DFT results

formula & system & theory & remark & result \\
\hline
monoclinic HfO$_{2}$ & Br substitutional on O (BrO), charge 0, spin 1/2, on the O site with 3 Hf at a mean 2.08 Å, about C1 symmetry, nucleus: Hf with 6 O at 2.08 to 2.24 Å and 1 Br at 2.49 Å, with the most spin & HSE & - & N↑ − N↓ in the atom's Voronoi cell 0.361 electrons; s contribution to the site's PAW-sphere spin magnetisation 0.002 electrons; net p-electron spin within the atom's projector augmented-wave sphere 0.003 electrons; d contribution to the site's PAW-sphere spin magnetisation 0.326 electrons \\
amorphous SiO2 with 4.1 OH per nm² & band of the bend of OH bonded to Si (one mode per cell) at the reacting site before the step O-H* + (O)2HfCl2* → (O)3HfCl* + HCl (earlier: HfCl4 binds at O-H and loses Cl as HCl, then the grafted group loses Cl as HCl to another O-H), 1.5 nm² cell & rev-vdW-DF2 & such values missed their lab check in r2SCAN+rVV10; one small patch, and a learned potential made the glass & harmonic normal-mode frequency 884 1/cm \\